Simulation summary

Calculations on Hf4N3 (I4/mmm) with r2SCAN yield a lowest plasmon frequency of 16.20 eV and a hyperbolic window width of 0.00 eV. Calculations on LiGaRh4O8 (F-43m) with r2SCAN yield a hole polaron effective mass of 6.2 m0. With r2SCAN+SOC, we obtain for ZrIn3Y3Se8 (R-3m) (remark: The undoped crystal's own electrons and holes change the coefficient by 10 μV/K or more up to 10¹⁸ per cm³ at 300 K, up to 10¹⁹ at 600 K and up to 10¹⁹ at 900 K, and the second set's often at heavier doping and lower temperature too. Those values hang on the gap, and on giving electrons and holes the same relaxation time. r2SCAN usually makes a gap too narrow. HSE06 gives these bands a gap of 0.48 eV) a thermopower S (undoped, a direction, 300 K) of -43 μV/K. Calculations on amorphous CaO on GaN with r2SCAN (remark: a learned potential made the glass) yield a mass density of the insulator of 2.974 g/cc and an ion-clamped dielectric constant of the insulator of 3.377. Calculations on antimony replacing tin in stannic fluoride (I4/mmm) (in the growth that favours it most) with r2SCAN+rVV10 with HSE06 band edges yield a charge-state 0 formation energy (E_F at the VB maximum) of 1.43 eV. With HSE06+SOC, we obtain for electrons in LaGaOSe2 (Pca21) a thermopower at 300 K for a doping level of 1e+21 cm⁻³ of -26 μV/K. With r2SCAN, we obtain for PtNi2Si4 (R-3m) an EFG tensor eigenvalue V_zz for Pt of -29.8 ×10²¹ V/m² and a η of the EFG at Pt of 0.00. Calculations on A-site-ordered perovskite Fe4Cu3GdO12 (at 600 K) with r2SCAN+U yield a percent of heat-carrying phonon scattering due to four-phonon processes of 12. With r2SCAN, we obtain for FeMn3N4 (I-42m) a D_sw of 495 meV Å² and an exchange stiffness parameter of 16 pJ/m. With r2SCAN with HSE06 band edges, we obtain for zirconium replacing praseodymium in MoPr2B2O9 (P-1) (site 2i at 0.34 0.29 0.95, in the growth that favours it most) (remark: further charges may be stable) a formation energy with the Fermi level at midgap of 0.46 eV. Calculations on the Mössbauer hyperfine parameters of 197Au in AuFe2MnN (P4/mmm) with r2SCAN yield an Au quadrupole splitting of -0.09 mm/s, an EFG tensor eigenvalue V_zz for Au of -0.86 ×10²¹ V/m² and a η of the EFG at Au of 0.00. Calculations on CuSF (P-1) with r2SCAN yield a product of resistivity and electron mean free path along the least favourable axis of 77.6 ×10⁻¹⁶ Ω m².